Computed values

Calculations on YGaAl2O6 (No. 146) with MACE-MPA-0 (machine-learned potential) yield an energy relative to the R32 order with 100% unlike pairs of -62.30 meV/atom.